compound, space group, method, remark, mixing energy relative to Al₂S₃ and Al₂Se₃ in the Imm2 structure [meV per atom]
ordered Al₂Se₂.₅S₀.₅, Cm, vdW-DF-cx, doubtful: it includes the strain energy of another functional's geometry, 3.299